NH2N(ads) → NHN(ads) + H(ads) on the Rh(100) surface; r²SCAN+rVV10//rev-vdW-DF2 (remark: the same calculation in rev-vdW-DF2 missed its lab check); transition-state energy relative to the adsorbed reactant 0.71 eV
MoO2I2* → MoOI2* + O* on Mo(110) already carrying 5.3 × 10¹⁴ I adatoms/cm², in-plane cell area 1.12 nm²; rev-vdW-DF2 (remark: this method missed its lab check on clean surfaces' barriers; the layer rearranges into a higher form than its reference, and a lower one may exist; the barrier may be too high, as the path starts above the reactants' lowest state); transition-state energy relative to the adsorbed reactant 1.03 eV
reaction Ni(dmap)2* → Ni(dmap)* + dmap* on Al/Ni-terminated NiAl(110) precovered with 7.3 CH3 per nm², 1.64 nm² cell, dmap: 1-dimethylamino-2-propoxide; optB88-vdW//rev-vdW-DF2 (remark: the same calculation in rev-vdW-DF2 missed its lab check on clean surfaces' barriers; only an estimate, as no saddle converged; DFT didn't follow the whole path); transition-state energy relative to the adsorbed reactant 2.07 eV; transition-state energy referenced to the vapor-phase reactant 0.99 eV
CCO(ads) → C2(ads) + O(ads) on the Ir(100) surface; optB88-vdW//rev-vdW-DF2 (remark: the same calculation in rev-vdW-DF2 missed its lab check); transition-state energy relative to the adsorbed reactant 2.52 eV